First-principles data

formula & space group & case & method & result \\
\hline
HZO (HfZrO₄) & Pc & (010) face, slab thickness = 15.1 Å & DFT-PBEsol & average nearest-neighbor distance 2.060 Å; geometric slab thickness excluding atomic radii 14.30 Å; minimum distance between any two atoms 1.948 Å \\
WHfSe4 & Cm & sheet, 1 layer & r2SCAN+D3(BJ) & average nearest-neighbor distance 2.575 Å; thickness t measured between outermost atomic centres 3.452 Å; lattice constant a 3.442 Å; b lattice parameter 6.064 Å \\
Co2Cu & I4/mmm & (100) surface, 5.1 Å film & DFT-PBE & average nearest-neighbor distance 2.345 Å; geometric slab thickness excluding atomic radii 3.971 Å; minimum distance between any two atoms 2.257 Å \\
MnNi₂(110) surface & I4/mmm & slab thickness = 7.5 Å & DFT-PBE & average nearest-neighbor distance 2.436 Å; geometric slab thickness excluding atomic radii 5.994 Å; minimum distance between any two atoms 2.407 Å \\
SnSi₂CGe₂(100) surface & I4̄m2 & slab thickness = 7.3 Å & DFT-PBEsol & average nearest-neighbor distance 2.239 Å; geometric slab thickness excluding atomic radii 6.638 Å; minimum distance between any two atoms 1.865 Å \\
Ag₂InN₂I(100) surface & I4̄m2 & slab thickness = 4.3 Å & DFT-PBEsol & average nearest-neighbor distance 2.230 Å; geometric slab thickness excluding atomic radii 3.225 Å; minimum distance between any two atoms 2.016 Å \\
InGa₂P₂Sb(100) surface & I4̄m2 & slab thickness = 6.2 Å & DFT-PBEsol & average nearest-neighbor distance 2.450 Å; geometric slab thickness excluding atomic radii 4.836 Å; minimum distance between any two atoms 2.345 Å \\
ilmenite magnesium titanate(0001) surface & - & slab thickness = 9.4 Å & DFT-PBE & average nearest-neighbor distance 1.862 Å; geometric slab thickness excluding atomic radii 7.965 Å; minimum distance between any two atoms 1.754 Å \\
hcp lead(101̄0) surface & - & slab thickness = 14.9 Å & DFT-PBEsol & average nearest-neighbor distance 3.343 Å; geometric slab thickness excluding atomic radii 12.40 Å; minimum distance between any two atoms 3.270 Å \\
Ni2AsSb & P-6m2 & (11-20) surface, 5.6 Å film & DFT-PBEsol & average nearest-neighbor distance 2.392 Å; geometric slab thickness excluding atomic radii 4.089 Å; minimum distance between any two atoms 2.330 Å \\
In₂Ga₂P₃Bi(010) surface & Cm & slab thickness = 10.2 Å & DFT-PBEsol & average nearest-neighbor distance 2.448 Å; geometric slab thickness excluding atomic radii 9.510 Å; minimum distance between any two atoms 2.324 Å \\
In₃P₂Sb(010) surface & Imm2 & slab thickness = 12.9 Å & DFT-PBEsol & average nearest-neighbor distance 2.580 Å; geometric slab thickness excluding atomic radii 11.27 Å; minimum distance between any two atoms 2.535 Å \\
sodium thallide (NaTl) & Fd3̄m & (001) face, slab thickness = 15.0 Å & DFT-PBEsol & average nearest-neighbor distance 3.264 Å; geometric slab thickness excluding atomic radii 13.89 Å; minimum distance between any two atoms 3.229 Å \\
strontium sulfide (SrS) & - & slab model of the (001) surface, thickness ≈ 12 Å, Ba substituted for the outermost Sr & DFT-PBE & average nearest-neighbor distance 3.028 Å; thickness t measured between outermost atomic centres 9.288 Å; distance from a substituted site to the nearest host atom in the film 3.031 Å \\
cadmium chloride (CdCl₂) & R3̄m & 2D form, N = 2 layers & r2SCAN+D3(BJ) & average nearest-neighbor distance 2.643 Å; thickness t measured between outermost atomic centres 8.793 Å; mean interlayer d-spacing 5.894 Å \\
InGa₄As₅(100) surface & I4̄ & slab thickness = 13.7 Å & DFT-PBEsol & average nearest-neighbor distance 2.504 Å; geometric slab thickness excluding atomic radii 12.69 Å; minimum distance between any two atoms 2.436 Å \\